First-principles data

amorphous Si$_{2}$N$_{2}$O with NH$_{2}$, OH and NH at 1.7, 3.4 and 3.4 per nm² respectively, recoil ejection of Si(NH2) from the surface, kick along the outward surface normal applied to Si(NH$_{2}$) as a unit, 2 Si-O and 1 Si-N surface bonds, Si 2.33 Å beneath the topmost atom, 1.18 nm² supercell, T = 0 K / r2SCAN (remark: a learned potential made the glass) / average Si-O bond length to the surface before the kick 1.63 angstrom / initial length of the Si–N bond to the surface 1.73 angstrom / Si-N interatomic distance within the group, before the kick 1.71 angstrom / average length of the N-H bonds within the group before the kick 1.01 angstrom / Σq_Bader of the group before the kick 2.40 e / initial Bader charge of the Si recoil atom 3.16 e
rearranged form of amorphous SiO2 with free OH, then modified (added HF: 5.5 per nm²), recoil ejection of SiF2 from the surface, kick along the outward normal to the group SiF2 as a whole, which has 2 Si-O bonds to the surface and whose Si lies 2.10 Å below the highest atom, 1.45 nm² cell at 0 K / r2SCAN (remark: a learned potential made the glass) / average Si-O bond length to the surface before the kick 1.60 angstrom / average length of the Si-F bonds within the group before the kick 1.58 angstrom / Σq_Bader of the group before the kick 1.59 e / initial Bader charge of the Si recoil atom 3.26 e / mean Bader charge on the bonded O neighbors before the kick -1.61 e